{"formula": "InPd", "sg": "R-3m", "xc": "HSE06", "average DOS within approximately ±0.4 eV of the Fermi level [states/eV per atom]": 0.260}
{"formula": "C2Ge3La2SiW4", "sg": "I4mm", "xc": "mBEEF", "average DOS within approximately ±0.4 eV of the Fermi level [states/eV per atom]": 0.425}